La7Ir3 in P63mc / r2SCAN meta-GGA / mean atomic volume 29.6 Å3/atom
CuMnZr4 in I422, tetragonal / r2SCAN meta-GGA / mean atomic volume 19.6 Å3/atom
Mg7MoBe8Si16P32 in I-4 / r2SCAN meta-GGA / mean atomic volume 18.7 Å3/atom
Ti2Nb2C3N in R-3m / r2SCAN meta-GGA / mean atomic volume 10.6 Å3/atom